DFT results

| Compound | Space group | Case | Method | Remark | Result |
|---|---|---|---|---|---|
| Rh diffusion in bulk hcp Ru | - | - | RPBE | the same calculation in r2SCAN missed its lab check | relative stability of substitutional Rh (energy above the lowest-energy Rh state there) 0.00 eV; substitutional rhodium–ruthenium vacancy pair energy relative to the most stable rhodium state there 2.59 eV |
| (1̄11)-oriented monoclinic HfO₂ with a hydroxylated surface holding 2.3 terminal OH, 2.3 bridged OH and 2.3 H₂O per square nanometre | - | Cl atom (bonded to Mo) of intact adsorbed MoO2Cl2, adsorbed at an areal density of 0.76/nm² | PBEsol ΔSCF on r2SCAN+rVV10 geometries | its lab check passed, but had no case like this; a bond of the surface opens | Cl 2p3/2 BE (vs. E_vac of the adsorbate-free surface, one-point calibration to experiment) 203.77 eV |
| amorphous SiO₂/monolayer MoS₂ stack | - | O atom (bonded to 1 H at 1.38 Å and 1 Si at 1.55 Å with an angle of 134°; 0.0 Å from the defect's centre; 1.5 Å into the amorphous SiO2 from the interface) at an O dangling bond (backed by one Si) (charge -1; 1.5 Å into the amorphous SiO2 from the interface) in a stack | HSE06 ΔSCF on HSE06+D3(BJ) geometries | atoms' shifts narrowly missed their lab check; one small model of the interface | O 1s chemical shift from the average binding energy in the bulk-like region of the amorphous SiO₂ in the absence of the defect -4.21 eV |
| MeOH adsorbed on hydroxylated α-Al2O3(1-102), with 4.1 terminal OH and 4.1 bridging OH per nm² | - | molecular adsorption, coverage 0.82 nm⁻² | HSE06-D3//r2SCAN+rVV10 | not checked against measurements | adsorption energy (negative if bound) -1.76 eV |
| cubic ordered In₀.₂₅Al₀.₇₅P | #215 | Al-site Ir (Ir_Al), alloy with ordered site occupancies | HSE06 | spin-orbit coupling matters here, and is left out; less sure for a partly filled d or f shell; a charge may not be stable; the host's gap may be too narrow | (+2/+1) double donor level above the valence band 0.25 eV; (+2/+1) double donor level below the conduction band 2.16 eV; (-1/-2) double acceptor level above the valence band 2.20 eV; (-1/-2) double acceptor level below the conduction band 0.20 eV |
| reconstructed (101) surface of α-cristobalite SiO₂ with NH₂, with 2.5 HF per nm² adsorbed | - | removal of one surface atom as H2O(g), 1.63 nm² slab cell | HSE06//r2SCAN+rVV10 | not checked against measurements; an upper bound; the surface is metastable, as it has a lower form | removal energy at the easiest site found, with any ligands taken from the surface 5.14 eV |
| ordered Hf₀.₅Zr₀.₅O₂ | #7 | vacancy–La complex (V_O–La_Zr), O site, 1 Hf + 2 Zr neighbours at a mean 2.11 Å, net moment 1 μB at charge -2 and 0 μB at charge -3 | DD-r2SCAN | one charge is never the lowest (negative U); such barriers missed their lab check, and real ones can be far lower | classical electron trapping barrier from configuration-coordinate potential energy curves, defect charge -2 before capture 0.00 eV; Marcus barrier for electron capture in charge state -2 0.00 eV |
| amorphous In-Ga oxide (In:Ga = 1:5) | - | O atom (bonded to 1 In and 2 Ga; 2.67 Å from the defect) at interstitial H (charge +1; as a hydroxyl; nearest metals Ga at 2.2 Å, Ga at 2.5 Å, In at 2.6 Å, Ga at 2.8 Å and Ga at 3.0 Å) | r2SCAN | not checked against measurements; a learned potential made the glass; without the cell's charged background, about 0.2 eV higher per unit of positive charge; with the core hole its sign may differ | O 1s XPS binding energy shift (initial-state approximation) referenced to the mean of all O sites in the defect-free film 0.06 eV; defect-induced initial-state shift in the O 1s binding energy of the same atom 0.09 eV |
| missing O atom with N added, near the boundary of amorphous HfO₂ on amorphous InGa₃Zn₂O₈ | - | 2.0 Å into the a-HfO₂ from interface 1 | r2SCAN | one site in one model; one charge is only metastable; the defect moves or rebonds away from this site; includes a wider rearrangement of the stack; the same calculation in HSE06 missed its lab check | thermodynamic transition level ε(+4/+3) relative to the valence band maximum of amorphous InGa₃Zn₂O₈ 2.18 eV; thermodynamic transition level ε(+4/-1) relative to the valence band maximum of amorphous InGa₃Zn₂O₈ 1.84 eV; thermodynamic transition level ε(+3/+2) relative to the valence band maximum of amorphous InGa₃Zn₂O₈ 2.32 eV |
| 4H-SiC | - | P–Mg complex (P_Si–Mg_Si), 4H polytype, charge +1, spin 1, on the quasi-cubic site of Si and the quasi-cubic site of Si, about C1 symmetry, nucleus: P with 4 C at 1.75 to 1.83 Å, part of the defect, 3.79 Å from the atom with the most spin | HSE06 | the isotropic part lacks core polarization | ³¹P HFC A_xx (principal value of smallest magnitude) -2.93 MHz; ³¹P hyperfine parameter A_yy (principal value of intermediate magnitude) -4.09 MHz; largest-magnitude principal value of the ³¹P hyperfine tensor -4.24 MHz |
| lone Bi ad-atom on Pd(100) | - | - | r2SCAN+rVV10 | this method missed its lab check on metal adatoms; the slab's magnetism may be an artefact | adsorption energy referenced to the isolated gas-phase atom (negative if bound) -4.820 eV |
| B at the Cu(111)/Ta-terminated rock-salt TaN(111) coincidence interface | - | 1 solute per 0.72 nm², 13:9 surface unit cell match, twist angle 13.9°, TaN strain -2.3% and -2.3% | RPBE | the same calculation in r2SCAN missed its lab check; an idealized interface, with no sites tried inside the TaN; the partner has distorted; the conductor would break within itself first | change in Griffith work of interfacial separation per solute atom (Rice-Wang, negative if embrittling), solute on the TaN fracture surface -0.25 eV |
| the reactant complex of the gas-phase protolysis SnCl4 + CH3CH(CH3)OH → Sn(CH3CH(CH3)O)Cl3 + HCl | - | singlet | ωB97X-D3(BJ) | - | Sn–Cl distance (bond broken in the reaction) 2.31 Å; MBO(Sn–Cl) for the bond broken during the reaction 0.95; H–O distance (bond broken in the reaction) 0.97 Å; MBO(H–O) for the bond broken during the reaction 0.94; Sn–O separation for the bond created by the reaction 2.33 Å; Mayer bond order of the Sn–O bond formed in the reaction 0.28 |
| polar orthorhombic (Pca21) ZrO2 with Ge on 6.25% of the cation sites and Ce on 6.25% of the cation sites | - | stress-free, one quasi-random Zr28Ge2Ce2O64 cell, single domain, axis 1 the long one and 3 along the polarization as counted from fluorite | PBEsol | not checked against measurements | elastic modulus C44 64 GPa; elastic modulus C55 48 GPa; elastic modulus C66 86 GPa |
| H at the Σ9 (221)[1-10] symmetric tilt grain boundary in bcc W | - | one solute atom per 0.90 nm² | RPBE | only its sign in r2SCAN was checked against measurements | effect of solute on work of separation, per solute atom, Rice-Wang (positive = cohesion-enhancing, negative = embrittling), without solute rearrangement to other surface sites -0.68 eV |
| bare Ag(100) following oxygen adsorption, 3.0 × 10¹⁴ cm⁻² O added | - | 1.33 nm² slab cell | RPBE//r2SCAN+rVV10 | r2SCAN+rVV10 missed its lab check on level shifts | E_vac − E_F 4.68 eV; work function shift with respect to the unmodified surface 0.63 eV |